| Formula | Case | Theory | Remark | Thermochemical threshold energy at 0 K [eV] |
|---|---|---|---|---|
| SnHCl⁻ formation by electron attachment to gas-phase SnH₂Cl with loss of a neutral hydrogen atom | - | B2GP-PLYP-D3(BJ)//ωB97X-D3(BJ) | not checked against measurements | 0.09 |
| dissociation of an isolated TeO₂F₂ molecule into TeO₂F and F⁻ upon capture of a free electron | - | CCSD(T)//ωB97X-D3(BJ) | not checked against measurements | 0.36 |
| dissociation of an isolated CHFBr₂ molecule into CHFBr and Br⁻ upon capture of a free electron | - | B2GP-PLYP-D3(BJ)//ωB97X-D3(BJ) | not checked against measurements | -0.55 |
| gas-phase dissociative ionization e⁻ + Ni(dmamp)2 → Ni(dmamp) + dmamp⁺ (rearranged) + 2 e⁻ | dmamp: 1-dimethylamino-2-methyl-2-propoxo | B2GP-PLYP-D3(BJ)//ωB97X-D3(BJ) | not checked against measurements; spin-contaminated; an electronic state is unsure | 9.94 |
| gas-phase dissociative electron attachment e⁻ + TaCl(OEt) → Ta(OEt)⁻ + Cl | - | CCSD(T)//ωB97X-D3(BJ) | not checked against measurements; a ground state's spin is unsure | 4.99 |
| dissociation of an isolated MnH(CO) molecule into Mn(CO) and H⁻ upon capture of a free electron | - | CCSD(T)//ωB97X-D3(BJ) | not checked against measurements; spin-contaminated; a ligand is only loosely held, with no true bond | 1.32 |
| the gas-phase dissociative ionization e⁻ + PbOCl → PbO⁺ + Cl + 2 e⁻ | - | r2SCAN-D4//ωB97X-D3(BJ) | not checked against measurements | 11.21 |
| dissociative ionization of gaseous C₂F₅Br to CF₂Br⁺ + CF₃ + 2e⁻ by electron impact | parent molecule: bromopentafluoroethane | r2SCAN-D4//ωB97X-D3(BJ) | - | 12.00 |
| gas-phase dissociative ionization e⁻ + CF3CF=CH2 → CF3 + CH2=CF⁺ + 2 e⁻ | parent molecule: 2,3,3,3-tetrafluoropropene | B2GP-PLYP-D3(BJ)//ωB97X-D3(BJ) | this method's mean absolute error is over its lab check's limit | 13.27 |
| gas-phase dissociative electron attachment e⁻ + SiMe3(NHMe) → SiMe3⁻ + NHMe | - | CCSD(T)//ωB97X-D3(BJ) | not checked against measurements | 3.46 |
| gas-phase ion-pair formation e⁻ + AlCl2(OiPr) → AlCl(OiPr)⁺ (rearranged) + Cl⁻ + e⁻ | - | r2SCAN-D4//ωB97X-D3(BJ) | not checked against measurements | 8.49 |
| gas-phase ion-pair formation e⁻ + ZnEt(SMe) → ZnEt⁺ + SMe⁻ + e⁻ | - | r2SCAN-D4//ωB97X-D3(BJ) | not checked against measurements | 8.62 |
| the gas-phase dissociative electron attachment e⁻ + ZnHPh → ZnH + Ph⁻ | - | B2GP-PLYP-D3(BJ)//ωB97X-D3(BJ) | not checked against measurements | 2.52 |
| gas-phase ion-pair formation e⁻ + TiEt → Ti⁺ + C2H5⁻ + e⁻ | - | r2SCAN-D4//ωB97X-D3(BJ) | not checked against measurements | 9.06 |
| gas-phase dissociative ionization e⁻ + EtCOMe → CH3C(O)CH2 + CH3⁺ + 2 e⁻ | parent molecule: 2-butanone | ωB97M-V//ωB97X-D3(BJ) | - | 13.32 |
| gas-phase dissociative electron attachment e⁻ + IrMe3 → IrMe2⁻ + CH3 | - | r2SCAN-D4//ωB97X-D3(BJ) | not checked against measurements; a ground state's spin is unsure | 1.64 |
| gas-phase ion-pair formation e⁻ + CoCl2(OMe2) → CoCl(OMe2)⁺ + Cl⁻ + e⁻ | - | B2GP-PLYP-D3(BJ)//ωB97X-D3(BJ) | not checked against measurements | 7.36 |
| gas-phase dissociative electron attachment e⁻ + SiCl(NMe2) → Si(NMe2)⁻ + Cl | - | CCSD(T)//ωB97X-D3(BJ) | not checked against measurements; a ground state's spin is unsure | 4.33 |
| dissociation of an isolated IrHF molecule into IrH and F⁻ upon capture of a free electron | - | B2GP-PLYP-D3(BJ)//ωB97X-D3(BJ) | not checked against measurements; a ground state's spin is unsure | 0.51 |
| gas-phase ion-pair formation e⁻ + ZrCl(NMe2)2 → Zr(NMe2)2⁺ + Cl⁻ + e⁻ | - | PBE0-D3(BJ)//ωB97X-D3(BJ) | not checked against measurements | 7.34 |
| dissociation of an isolated GaF₂I molecule into GaF₂ and I⁻ upon capture of a free electron | - | B2GP-PLYP-D3(BJ)//ωB97X-D3(BJ) | not checked against measurements | 0.05 |
| gas-phase dissociative ionization e⁻ + SiMe3(nPr) → SiMe3 + nPr⁺ (rearranged) + 2 e⁻ | - | ωB97M-V//ωB97X-D3(BJ) | not checked against measurements | 10.95 |
| reaction ZrOBr(g) + e⁻ → ZrO⁺(g) + Br(g) + 2e⁻ | - | r2SCAN-D4//ωB97X-D3(BJ) | not checked against measurements | 11.11 |
| gas-phase dissociative ionization e⁻ + tBu-dad → (CH3)2CNCHCHNC(CH3)3⁺ (rearranged) + CH3 + 2 e⁻ | parent molecule: 1,4-di-tert-butyl-1,4-diazabutadiene | ωB97M-V//ωB97X-D3(BJ) | - | 8.19 |
| the gas-phase ion-pair formation e⁻ + SF3Cl → SF2Cl⁺ + F⁻ + e⁻ | - | ωB97M-V//ωB97X-D3(BJ) | not checked against measurements | 8.51 |
| the gas-phase ion-pair formation e⁻ + Ir(EtCp)(CO) → Ir(EtCp)⁻ + CO⁺ + e⁻ | - | r2SCAN-D4//ωB97X-D3(BJ) | not checked against measurements; a ground state's spin is unsure | 15.99 |
| dissociative electron ionisation of an isolated TaCl₂Br molecule giving neutral TaCl₂, Br⁺ and 2 outgoing electrons | - | B2GP-PLYP-D3(BJ)//ωB97X-D3(BJ) | not checked against measurements; a ground state's spin is unsure | 15.79 |
| gas-phase dissociative electron attachment e⁻ + TiF3(NMe2) → TiF3⁻ + NMe2 | - | r2SCAN-D4//ωB97X-D3(BJ) | not checked against measurements | 2.42 |
| dissociation of an isolated RuOBr₄ molecule into RuBr₄ and O⁻ upon capture of a free electron | - | CCSD(T)//ωB97X-D3(BJ) | not checked against measurements; some of this molecule's thresholds have a large triples correction | 2.14 |
| gas-phase ion-pair formation e⁻ + ZrCl4(PMe3) → ZrCl3(PMe3)⁺ + Cl⁻ + e⁻ | - | ωB97M-V//ωB97X-D3(BJ) | not checked against measurements | 7.01 |
| fragmentation of an isolated AlH₂(CF₃) molecule into AlH₂⁻ and CF₃ upon electron attachment | - | PBE0-D3(BJ)//ωB97X-D3(BJ) | not checked against measurements | 2.16 |
| gas-phase dissociative ionization e⁻ + SiH3(hfac) → SiH3⁺ + hfac + 2 e⁻ | hfac: hexafluoroacetylacetonato | r2SCAN-D4//ωB97X-D3(BJ) | not checked against measurements | 12.20 |